{"formula": "dangling bond of N3≡Si• type near the Si3N4 interface with both polar faces of GaN", "case": "5.1 Å deep in a-Si3N4 on N-face GaN (000-1), interface 2", "xc": "HISS", "remark": "one site in one model; shallow levels aren't counted", "stable charge state at the VBM of GaN [e]": 1, "favored charge state under n-type-limit conditions, EF = EC of GaN [e]": -1}
{"formula": "isolated Mo adatom on W(110) whose top layer contains Ge at a fraction of 1/4", "xc": "r2SCAN+rVV10", "remark": "this method missed its lab check on metal adatoms; the adatom is metastable, as it's lower once it enters or rearranges the surface; the added element's arrangement is assumed", "adsorption energy relative to the free atom (negative = bound) [eV]": -4.315}